DFT results

Q: What does HSE06 on r²SCAN geometries give for a Ga atom (bonded to 4 O; 2.70 Å from the defect) at interstitial H (charge -1; as a hydroxyl; nearest metals Ga at 2.4 Å, Ga at 2.7 Å, Ga at 2.8 Å, Ga at 2.9 Å and Ga at 3.1 Å) in Ga$_{2}$O$_{3}$ (amorphous) (remark: such values missed their lab check; a learned potential made the glass; metals trap two of the electrons, and in HSE06 such forms are almost never as stable as charge +1; the sign means little, as η is near 1)?
A: The ⁷¹Ga quadrupole coupling constant (C_Q) is -30.4 MHz.